[r2SCAN with HSE06 band edges] orthorhombic CdBe2Se3 (Fdd2, orthorhombic), lithium-for-cadmium substitution (remark: further charges may be stable): zero phonon line (electron capture at charge 0) = 3.02 eV, relaxation energy (electron capture at charge 0) = 0.50 eV, mean phonon energy (electron capture at charge 0) = 37 meV, lower bound on the Huang Rhys factor (electron capture at charge 0) = 13.3, classical barrier to nonradiative capture (electron capture at charge 0) = 3.21 eV, emission peak if radiative (electron capture at charge 0) = 2.53 eV
[r2SCAN with HSE06 band edges] Ruddlesden-Popper Sr2HfO4 (I4/mmm), Al on Hf's site (remark: further charges may be stable; The perfect crystal gains by a distortion that a defect or a carrier set off in another calculation, so it is probably unstable at 0 K, and these numbers are for the undistorted form): zero phonon line (electron capture at charge 0) = 4.10 eV, relaxation energy (electron capture at charge 0) = 1.45 eV, mean phonon energy (electron capture at charge 0) = 52 meV, lower bound on the Huang Rhys factor (electron capture at charge 0) = 27.9, classical barrier to nonradiative capture (electron capture at charge 0) = 1.22 eV, emission peak if radiative (electron capture at charge 0) = 2.66 eV
[r2SCAN with HSE06 band edges] monoclinic Ho2Si4CN6 (P21/c, monoclinic), zirconium-for-holmium substitution, on the 4e position, fractional coordinates 0.16, 0.09, 0.42 (remark: further charges may be stable): zero phonon line (hole capture at charge 0) = 3.28 eV, relaxation energy (hole capture at charge 0) = 0.74 eV, mean phonon energy (hole capture at charge 0) = 66 meV, lower bound on the Huang Rhys factor (hole capture at charge 0) = 11.3, classical barrier to nonradiative capture (hole capture at charge 0) = 2.19 eV, emission peak if radiative (hole capture at charge 0) = 2.54 eV
[r2SCAN+rVV10 with HSE06 band edges] tetragonal ordered CdSn0.5Si0.5As2 (I-4, tetragonal), silicon monovacancy: zero phonon line (electron capture at charge +2) = 0.74 eV, relaxation energy (electron capture at charge +2) = 0.46 eV, mean phonon energy (electron capture at charge +2) = 14 meV, lower bound on the Huang Rhys factor (electron capture at charge +2) = 33.4, classical barrier to nonradiative capture (electron capture at charge +2) = 0.04 eV
[r2SCAN with HSE06 band edges] trigonal yttrium oxyfluoride, molybdenum interstitial defect (remark: further charges may be stable): zero phonon line (hole capture at charge +1) = 4.01 eV, relaxation energy (hole capture at charge +1) = 1.23 eV, mean phonon energy (hole capture at charge +1) = 48 meV, lower bound on the Huang Rhys factor (hole capture at charge +1) = 25.6, classical barrier to nonradiative capture (hole capture at charge +1) = 1.57 eV, emission peak if radiative (hole capture at charge +1) = 2.78 eV
[r2SCAN with HSE06 band edges] orthorhombic Si2(CN2)N2 (Aea2, orthorhombic), cobalt-for-silicon substitution (remark: further charges may be stable): zero phonon line (hole capture at charge -2) = 3.21 eV, relaxation energy (hole capture at charge -2) = 0.55 eV, mean phonon energy (hole capture at charge -2) = 119 meV, lower bound on the Huang Rhys factor (hole capture at charge -2) = 4.6, classical barrier to nonradiative capture (hole capture at charge -2) = 3.26 eV, emission peak if radiative (hole capture at charge -2) = 2.67 eV
[r2SCAN with HSE06 band edges] rhombohedral ZnPtF6 (R-3, rhombohedral), lithium-for-zinc substitution (remark: further charges may be stable): zero phonon line (electron capture at charge 0) = 2.88 eV, relaxation energy (electron capture at charge 0) = 0.84 eV, mean phonon energy (electron capture at charge 0) = 65 meV, lower bound on the Huang Rhys factor (electron capture at charge 0) = 12.9, classical barrier to nonradiative capture (electron capture at charge 0) = 1.24 eV, emission peak if radiative (electron capture at charge 0) = 2.04 eV
[r2SCAN+rVV10 with HSE06 band edges] rhombohedral CsTmS2 (R-3m, rhombohedral), sulfur interstitial (remark: further charges may be stable): zero phonon line (electron capture at charge +2) = 2.56 eV, relaxation energy (electron capture at charge +2) = 1.26 eV, emission peak if radiative (electron capture at charge +2) = 1.31 eV, emission width at 300 K (electron capture at charge +2) = 0.63 eV
[r2SCAN with HSE06 band edges] cubic diamond (carbon), substitutional nitrogen dopant: zero phonon line (hole capture at charge 0) = 3.38 eV, relaxation energy (hole capture at charge 0) = 1.14 eV, mean phonon energy (hole capture at charge 0) = 75 meV, lower bound on the Huang Rhys factor (hole capture at charge 0) = 15.2, classical barrier to nonradiative capture (hole capture at charge 0) = 1.11 eV, emission peak if radiative (hole capture at charge 0) = 2.24 eV
[r2SCAN with HSE06 band edges] tetragonal ordered Ge0.5Si0.5S2 (I-4, tetragonal), germanium interstitial (remark: further charges may be stable): zero phonon line (electron capture at charge +1) = 2.05 eV, relaxation energy (electron capture at charge +1) = 1.32 eV, emission peak if radiative (electron capture at charge +1) = 0.73 eV, emission width at 300 K (electron capture at charge +1) = 0.63 eV
[r2SCAN with HSE06 band edges] KGaH4 (Pnma), Sr on K's site: zero phonon line (hole capture at charge -1) = 4.60 eV, relaxation energy (hole capture at charge -1) = 1.67 eV, emission peak if radiative (hole capture at charge -1) = 2.93 eV, emission width at 300 K (hole capture at charge -1) = 0.83 eV
[r2SCAN with HSE06 band edges] monoclinic SrSn(PO4)2 (C2/c, monoclinic), tin interstitial (remark: further charges may be stable): zero phonon line (hole capture at charge 0) = 3.33 eV, relaxation energy (hole capture at charge 0) = 1.44 eV, mean phonon energy (hole capture at charge 0) = 56 meV, classical barrier to nonradiative capture (hole capture at charge 0) = 0.61 eV, emission peak if radiative (hole capture at charge 0) = 1.88 eV, emission width at 300 K (hole capture at charge 0) = 0.75 eV